Calculated properties

Compound & Symmetry & System & Method & Remark & Electron effective mass [mₑ] \\
\hline
CoSb$_2$O$_6$ & P$\bar{3}$1m & - & r²SCAN & not the ground state & 0.29 \\
Pb$_5$SnSe$_6$ & Amm2 & atomically thin sheet, 2-layer & r2SCAN+rVV10 & - & 0.14 \\
CsAuTeSe$_2$ & C2/c & - & LDA & - & 0.40 \\
GaAlBAs$_2$P & C2 & - & vdW-DF2 & - & 0.37 \\
Cs$_2$KHSe$_2$O$_8$ & C2/m & - & AM05 & - & 0.57 \\
K$_3$NbO$_2$S$_2$ & Fmm2 & - & MS-PBEl & - & 1.47 \\
SiS$_2$ & P2$_1$/c & - & LDA & - & 0.47 \\
MoTe$_2$ & P$\bar{6}$m2 & - & HSE06 & doubtful & 0.52 \\
BrI & Cmcm & - & r2SCAN+D3(BJ) & - & 0.67 \\
SrMg$_2$CrN$_4$ & Pmn2$_1$ & - & GGA-PBEsol & doubtful & 2.24 \\
ordered In$_{0.25}$Al$_{0.625}$Ga$_{0.125}$P$_{0.75}$Sb$_{0.25}$ & Pm & - & GGA-PBEsol & doubtful & 0.32 \\
Hf2Zr2SnS10 & C2/m & - & rVV10 & - & 0.64 \\